First-principles data

ordered Al₀.₅In₁.₅O₃ (Imm2) | DFT (PBEsol) (remark: doubtful: the cell and its end members may not have kept one structure) | mixing energy relative to Al₂O₃ and In₂O₃ in the P63/mmc structure 147.0 meV atom⁻¹